Calculated properties

formula; space group; case; functional; remark; result
Hf2Mo2C3; C2/m; (110) surface, 9.0 Å film; HSE12s; -; theoretical energy gap 0.00 eV
β-lead dioxide; P4_2/mnm; substitutional tantalum on the lead site (Ta_Pb), 1 in every 8 substituted; r²SCAN; -; theoretical HOMO-LUMO energy gap ΔE_HL 0.000 eV
CaY8 intermetallic; I4/mmm; neutral nitrogen in an interstitial position (N_i), 27-atom simulation cell; r²SCAN; -; D(E) averaged from about 0.4 eV below to about 0.4 eV above E_F 1.540 states/eV per atom
Y4AsSe3; Pm-3m; substitutional lutetium on the yttrium site (Lu_Y) (next to 2 As and 4 Se), 1 in every 16 substituted; OFR2; doubtful: it includes the strain energy of another functional's geometry; substitution energy 0.41 eV
Ir2PtCuAl8 intermetallic; P422; neutral iridium vacancy (V_Ir) (next to 8 Al and 2 Pt), 24-atom cell, chemical potentials of the pure elements; r²SCAN; -; E_f 1.94 eV
(010)-oriented Sr4SbBr5 surface; C2/m; 9.2 Å thick film; r²SCAN; -; "mean distance to the closest neighbouring atom 3.053 Å; extent of the slab's atomic coordinates along the surface normal 7.768 Å; min. internuclear distance 2.942 Å"
B1 barium oxide; -; -; rev-vdW-DF2; -; average volume per atom 21.1 Å³ per atom
Mg3InAlO6 (magnesium indium aluminum oxide); R3m; neutral interstitial magnesium (Mg_i), 33-atom cell, chemical potentials of the pure elements; TPSS; doubtful: it includes the strain energy of another functional's geometry; E_f 2.13 eV